Computed values

[r²SCAN] a-In–Ga–Zn–O with cation ratio In:Ga:Zn = 5:1:6, Ga atom (with a share of the trapped electrons; neighbours O at 1.86, 1.92 and 2.08 Å; nearest metal Zn at 2.40 Å; 2.67 Å from the defect) at an O vacancy holding one H (charge -1; as H on metal; the missing O was bonded to 3 In and 1 Ga; nearest metals In at 2.2 Å, In at 2.6 Å, Ga at 2.7 Å, In at 2.8 Å and In at 3.3 Å) (remark: such values missed their lab check; a learned potential made the glass; it may ionize in a larger cell; metals trap two of the electrons, and in HSE06 such forms are almost never as stable as charge +1): ⁷¹Ga quadrupolar coupling constant C_Q = 24.3 MHz, EFG asymmetry parameter η = 0.24